Relaxed structures from a DFT study of cyclo[CH2CH2CH2CH2CH2] adsorbed on Ir(100)

They can include metastable forms and reference structures, such as a clean host or a free molecule. Learned potentials proposed many of the starting structures, and made any amorphous part.

A slab (C5H10Ir80), relaxed in rev-vdW-DF2 with the first 48 atoms held:
95
Lattice="10.9144 0 0 0 10.9144 0 0 0 25" pbc="T T F"
Ir 0 0 6
Ir 2.729 0 6
Ir 5.457 0 6
Ir 8.186 0 6
Ir 0 2.729 6
Ir 2.729 2.729 6
Ir 5.457 2.729 6
Ir 8.186 2.729 6
Ir 0 5.457 6
Ir 2.729 5.457 6
Ir 5.457 5.457 6
Ir 8.186 5.457 6
Ir 0 8.186 6
Ir 2.729 8.186 6
Ir 5.457 8.186 6
Ir 8.186 8.186 6
Ir 1.364 1.364 7.929
Ir 4.093 1.364 7.929
Ir 6.822 1.364 7.929
Ir 9.55 1.364 7.929
Ir 1.364 4.093 7.929
Ir 4.093 4.093 7.929
Ir 6.822 4.093 7.929
Ir 9.55 4.093 7.929
Ir 1.364 6.822 7.929
Ir 4.093 6.822 7.929
Ir 6.822 6.822 7.929
Ir 9.55 6.822 7.929
Ir 1.364 9.55 7.929
Ir 4.093 9.55 7.929
Ir 6.822 9.55 7.929
Ir 9.55 9.55 7.929
Ir 0 0 9.859
Ir 2.729 0 9.859
Ir 5.457 0 9.859
Ir 8.186 0 9.859
Ir 0 2.729 9.859
Ir 2.729 2.729 9.859
Ir 5.457 2.729 9.859
Ir 8.186 2.729 9.859
Ir 0 5.457 9.859
Ir 2.729 5.457 9.859
Ir 5.457 5.457 9.859
Ir 8.186 5.457 9.859
Ir 0 8.186 9.859
Ir 2.729 8.186 9.859
Ir 5.457 8.186 9.859
Ir 8.186 8.186 9.859
Ir 1.367 1.364 11.821
Ir 4.093 1.362 11.828
Ir 6.819 1.364 11.821
Ir 9.55 1.366 11.817
Ir 1.362 4.094 11.818
Ir 4.093 4.092 11.818
Ir 6.824 4.094 11.818
Ir 9.55 4.095 11.82
Ir 1.363 6.822 11.82
Ir 4.093 6.822 11.819
Ir 6.823 6.822 11.82
Ir 9.55 6.821 11.821
Ir 9.55 9.548 11.817
Ir 1.366 9.551 11.82
Ir 4.093 9.552 11.822
Ir 6.82 9.551 11.82
Ir 8.194 0 13.635
Ir 10.906 0 13.635
Ir 0 2.728 13.64
Ir 2.726 2.739 13.642
Ir 5.46 2.739 13.642
Ir 8.186 2.728 13.64
Ir 0 5.457 13.64
Ir 2.729 5.458 13.639
Ir 5.457 5.458 13.639
Ir 8.186 5.457 13.64
Ir 0.001 8.187 13.641
Ir 2.73 8.181 13.64
Ir 5.456 8.181 13.64
Ir 8.185 8.187 13.641
Ir 2.715 10.908 13.659
Ir 5.471 10.908 13.659
H 2.748 0.088 15.767
H 5.438 0.085 15.768
H 2.91 2.413 16.179
H 5.281 2.41 16.178
C 2.899 0.329 16.872
C 5.287 0.326 16.872
C 3.32 1.798 17.009
C 4.87 1.796 17.009
H 4.091 9.388 17.002
H 1.937 0.082 17.342
H 6.248 0.077 17.343
C 4.092 10.428 17.363
H 2.92 2.233 17.938
H 5.271 2.231 17.937
H 4.092 10.398 18.468

A slab (C5H10Ir80), relaxed in rev-vdW-DF2 with the first 48 atoms held:
95
Lattice="10.9144 0 0 0 10.9144 0 0 0 25" pbc="T T F"
Ir 0 0 6
Ir 2.729 0 6
Ir 5.457 0 6
Ir 8.186 0 6
Ir 0 2.729 6
Ir 2.729 2.729 6
Ir 5.457 2.729 6
Ir 8.186 2.729 6
Ir 0 5.457 6
Ir 2.729 5.457 6
Ir 5.457 5.457 6
Ir 8.186 5.457 6
Ir 0 8.186 6
Ir 2.729 8.186 6
Ir 5.457 8.186 6
Ir 8.186 8.186 6
Ir 1.364 1.364 7.929
Ir 4.093 1.364 7.929
Ir 6.822 1.364 7.929
Ir 9.55 1.364 7.929
Ir 1.364 4.093 7.929
Ir 4.093 4.093 7.929
Ir 6.822 4.093 7.929
Ir 9.55 4.093 7.929
Ir 1.364 6.822 7.929
Ir 4.093 6.822 7.929
Ir 6.822 6.822 7.929
Ir 9.55 6.822 7.929
Ir 1.364 9.55 7.929
Ir 4.093 9.55 7.929
Ir 6.822 9.55 7.929
Ir 9.55 9.55 7.929
Ir 0 0 9.859
Ir 2.729 0 9.859
Ir 5.457 0 9.859
Ir 8.186 0 9.859
Ir 0 2.729 9.859
Ir 2.729 2.729 9.859
Ir 5.457 2.729 9.859
Ir 8.186 2.729 9.859
Ir 0 5.457 9.859
Ir 2.729 5.457 9.859
Ir 5.457 5.457 9.859
Ir 8.186 5.457 9.859
Ir 0 8.186 9.859
Ir 2.729 8.186 9.859
Ir 5.457 8.186 9.859
Ir 8.186 8.186 9.859
Ir 1.367 1.364 11.817
Ir 4.094 1.364 11.821
Ir 6.819 1.364 11.82
Ir 9.548 1.364 11.817
Ir 1.364 4.095 11.82
Ir 4.093 4.091 11.82
Ir 6.82 4.091 11.818
Ir 9.55 4.095 11.821
Ir 1.362 6.822 11.821
Ir 4.092 6.822 11.819
Ir 6.823 6.822 11.818
Ir 9.552 6.822 11.828
Ir 1.364 9.548 11.82
Ir 9.55 9.548 11.821
Ir 4.093 9.552 11.82
Ir 6.82 9.552 11.818
Ir -0.001 0.008 13.635
Ir 2.727 -0.001 13.641
Ir 5.457 0 13.64
Ir 8.187 0.001 13.64
Ir -0.001 2.72 13.635
Ir 2.727 2.729 13.641
Ir 5.457 2.729 13.64
Ir 8.187 2.728 13.64
Ir 2.733 5.459 13.64
Ir 5.456 5.457 13.639
Ir 8.175 5.454 13.642
Ir 2.733 8.184 13.64
Ir 5.456 8.186 13.639
Ir 8.175 8.189 13.642
Ir 0.006 5.444 13.658
Ir 0.006 8.199 13.658
H 10.814 5.479 15.773
H 10.813 8.169 15.769
H 8.483 8.01 16.149
H 8.484 5.64 16.15
C 10.558 5.631 16.873
C 10.558 8.02 16.87
C 9.087 6.051 16.99
H 1.496 6.827 17.026
C 9.087 7.6 16.989
H 10.8 4.671 17.349
H 10.799 8.982 17.343
C 0.451 6.827 17.374
H 8.638 5.65 17.911
H 8.638 8.002 17.91
H 0.466 6.828 18.479

A slab (C5H10Ir80), relaxed in rev-vdW-DF2 with the first 48 atoms held:
95
Lattice="10.9144 0 0 0 10.9144 0 0 0 25" pbc="T T F"
Ir 0 0 6
Ir 2.729 0 6
Ir 5.457 0 6
Ir 8.186 0 6
Ir 0 2.729 6
Ir 2.729 2.729 6
Ir 5.457 2.729 6
Ir 8.186 2.729 6
Ir 0 5.457 6
Ir 2.729 5.457 6
Ir 5.457 5.457 6
Ir 8.186 5.457 6
Ir 0 8.186 6
Ir 2.729 8.186 6
Ir 5.457 8.186 6
Ir 8.186 8.186 6
Ir 1.364 1.364 7.929
Ir 4.093 1.364 7.929
Ir 6.822 1.364 7.929
Ir 9.55 1.364 7.929
Ir 1.364 4.093 7.929
Ir 4.093 4.093 7.929
Ir 6.822 4.093 7.929
Ir 9.55 4.093 7.929
Ir 1.364 6.822 7.929
Ir 4.093 6.822 7.929
Ir 6.822 6.822 7.929
Ir 9.55 6.822 7.929
Ir 1.364 9.55 7.929
Ir 4.093 9.55 7.929
Ir 6.822 9.55 7.929
Ir 9.55 9.55 7.929
Ir 0 0 9.859
Ir 2.729 0 9.859
Ir 5.457 0 9.859
Ir 8.186 0 9.859
Ir 0 2.729 9.859
Ir 2.729 2.729 9.859
Ir 5.457 2.729 9.859
Ir 8.186 2.729 9.859
Ir 0 5.457 9.859
Ir 2.729 5.457 9.859
Ir 5.457 5.457 9.859
Ir 8.186 5.457 9.859
Ir 0 8.186 9.859
Ir 2.729 8.186 9.859
Ir 5.457 8.186 9.859
Ir 8.186 8.186 9.859
Ir 1.362 1.364 11.817
Ir 4.095 1.364 11.817
Ir 6.823 1.364 11.821
Ir 9.548 1.364 11.82
Ir 1.365 4.095 11.821
Ir 4.092 4.095 11.82
Ir 6.821 4.091 11.82
Ir 9.549 4.091 11.818
Ir 1.367 6.821 11.828
Ir 4.091 6.821 11.822
Ir 6.821 6.822 11.819
Ir 9.551 6.822 11.818
Ir 1.365 9.547 11.821
Ir 4.093 9.548 11.82
Ir 6.821 9.552 11.82
Ir 9.549 9.552 11.818
Ir 0.001 0 13.64
Ir 2.728 0.008 13.635
Ir 5.456 -0.001 13.641
Ir 8.186 0 13.64
Ir 0.001 2.728 13.64
Ir 2.728 2.72 13.635
Ir 5.456 2.729 13.641
Ir 8.186 2.729 13.64
Ir 5.462 5.458 13.64
Ir 8.185 5.457 13.639
Ir 10.905 5.455 13.642
Ir 5.462 8.184 13.64
Ir 8.185 8.186 13.639
Ir 10.905 8.189 13.642
Ir 2.734 5.444 13.659
Ir 2.734 8.199 13.659
H 2.653 5.469 15.765
H 2.66 8.158 15.766
H 0.333 5.639 16.195
H 0.339 8.011 16.207
C 2.422 5.62 16.871
C 2.431 8.009 16.873
C 0.956 6.045 17.021
H 4.283 6.807 16.984
C 0.962 7.595 17.026
H 2.672 4.657 17.339
H 2.689 8.969 17.341
C 3.246 6.811 17.355
H 0.527 5.643 17.952
H 0.542 7.993 17.963
H 3.287 6.81 18.46

A slab (C5H10Ir80), relaxed in rev-vdW-DF2 with the first 48 atoms held:
95
Lattice="10.9144 0 0 0 10.9144 0 0 0 25" pbc="T T F"
Ir 0 0 6
Ir 2.729 0 6
Ir 5.457 0 6
Ir 8.186 0 6
Ir 0 2.729 6
Ir 2.729 2.729 6
Ir 5.457 2.729 6
Ir 8.186 2.729 6
Ir 0 5.457 6
Ir 2.729 5.457 6
Ir 5.457 5.457 6
Ir 8.186 5.457 6
Ir 0 8.186 6
Ir 2.729 8.186 6
Ir 5.457 8.186 6
Ir 8.186 8.186 6
Ir 1.364 1.364 7.929
Ir 4.093 1.364 7.929
Ir 6.822 1.364 7.929
Ir 9.55 1.364 7.929
Ir 1.364 4.093 7.929
Ir 4.093 4.093 7.929
Ir 6.822 4.093 7.929
Ir 9.55 4.093 7.929
Ir 1.364 6.822 7.929
Ir 4.093 6.822 7.929
Ir 6.822 6.822 7.929
Ir 9.55 6.822 7.929
Ir 1.364 9.55 7.929
Ir 4.093 9.55 7.929
Ir 6.822 9.55 7.929
Ir 9.55 9.55 7.929
Ir 0 0 9.859
Ir 2.729 0 9.859
Ir 5.457 0 9.859
Ir 8.186 0 9.859
Ir 0 2.729 9.859
Ir 2.729 2.729 9.859
Ir 5.457 2.729 9.859
Ir 8.186 2.729 9.859
Ir 0 5.457 9.859
Ir 2.729 5.457 9.859
Ir 5.457 5.457 9.859
Ir 8.186 5.457 9.859
Ir 0 8.186 9.859
Ir 2.729 8.186 9.859
Ir 5.457 8.186 9.859
Ir 8.186 8.186 9.859
Ir 1.363 1.367 11.818
Ir 4.093 1.362 11.821
Ir 6.821 1.362 11.82
Ir 9.55 1.366 11.82
Ir 1.362 4.093 11.82
Ir 4.091 4.093 11.817
Ir 6.824 4.093 11.817
Ir 9.551 4.093 11.821
Ir 1.363 6.819 11.818
Ir 4.093 6.824 11.821
Ir 6.821 6.823 11.82
Ir 9.55 6.82 11.82
Ir 1.365 9.55 11.818
Ir 4.096 9.55 11.827
Ir 6.819 9.55 11.822
Ir 9.55 9.55 11.818
Ir 0 0 13.639
Ir 2.719 0.003 13.642
Ir 0 2.729 13.64
Ir 2.73 2.729 13.64
Ir 5.457 2.737 13.635
Ir 8.185 2.728 13.641
Ir 5.457 5.449 13.635
Ir 0 5.457 13.64
Ir 2.73 5.457 13.64
Ir 8.185 5.458 13.641
Ir 0 8.186 13.639
Ir 2.719 8.183 13.642
Ir 8.191 8.187 13.639
Ir 8.191 10.913 13.639
Ir 5.463 0.014 13.659
Ir 5.463 8.172 13.659
H 5.391 8.204 15.759
H 5.391 10.894 15.76
H 3.073 8.362 16.21
H 3.073 10.735 16.21
C 5.168 8.354 16.868
C 5.168 10.743 16.869
C 3.701 8.774 17.029
H 7.024 9.549 16.967
C 3.701 10.324 17.029
H 5.425 0.79 17.335
H 5.425 7.393 17.333
C 5.991 9.549 17.346
H 3.283 8.374 17.965
H 3.282 10.723 17.965
H 6.039 9.549 18.45
